DFT results

Ru3NbGe2 in P4/mmm, neutral Ru vacancy (VRu) (13-fold site), supercell of 24 atoms by r2SCAN meta-GGA -> mean outward displacement of first-shell atoms from the defect site -0.033 Å, max. displacement of host atoms 0.098 Å
V3SiC in Pnma, neutral C vacancy (Vac_C), supercell of 40 atoms by r2SCAN meta-GGA -> mean outward displacement of first-shell atoms from the defect site -0.049 Å, max. displacement of host atoms 0.381 Å
AlGaZr4 in P4/mcc, neutral Zr-on-Al antisite (ZrAl), supercell of 24 atoms by r2SCAN meta-GGA -> mean outward displacement of first-shell atoms from the defect site 0.054 Å, max. displacement of host atoms 0.075 Å
Ba2YHfO6 in Fm-3m, neutral Y-on-Ba antisite, 40-atom cell by r2SCAN meta-GGA -> mean outward displacement of first-shell atoms from the defect site -0.175 Å, max. displacement of host atoms 0.175 Å
SnAuAg in F-43m, neutral Au-on-Sn antisite (AuSn), supercell of 24 atoms by r2SCAN meta-GGA -> mean outward displacement of first-shell atoms from the defect site 0.042 Å, max. displacement of host atoms 0.088 Å
ZnPd2Sr in C2/m, neutral Zn-on-Pd antisite (ZnPd), supercell of 36 atoms by r2SCAN meta-GGA -> mean outward displacement of first-shell atoms from the defect site -0.045 Å, max. displacement of host atoms 0.114 Å
Ga4Al3AsSb6 in P1, neutral Ga vacancy (site 4 of 4), 42-atom cell by r2SCAN meta-GGA -> mean outward displacement of first-shell atoms from the defect site -0.263 Å, max. displacement of host atoms 0.290 Å
Mg6NiO8 in Fm-3m, neutral O vacancy (5-fold site), 60-atom cell by r2SCAN meta-GGA -> mean outward displacement of first-shell atoms from the defect site 0.073 Å, max. displacement of host atoms 0.231 Å
TaHf2S2Se4 in P3m1, neutral Se vacancy (VSe) (site 4 of 4), supercell of 36 atoms by r²SCAN+D3(BJ) -> mean outward displacement of first-shell atoms from the defect site 0.382 Å, max. displacement of host atoms 0.448 Å
rutile-type ZrO2, neutral O vacancy (VO), supercell of 24 atoms by r2SCAN meta-GGA -> mean outward displacement of first-shell atoms from the defect site -0.004 Å, max. displacement of host atoms 0.056 Å
Fe7Co in Pmmm, neutral Co vacancy, 32-atom cell by r2SCAN meta-GGA -> mean outward displacement of first-shell atoms from the defect site -0.099 Å, max. displacement of host atoms 0.119 Å
Cs3RbTe2 in P-4m2, neutral Te vacancy, 24-atom cell by r2SCAN meta-GGA -> mean outward displacement of first-shell atoms from the defect site 0.095 Å, max. displacement of host atoms 0.198 Å